DFT results

Compound  Space group  Functional  Formation energy [eV per atom]
Cu6CTe  P-6m2, hexagonal  PET-OMat-S (machine-learned potential)  0.63
TiMoAl  F-43m, cubic  DFT (PBEsol)  0.58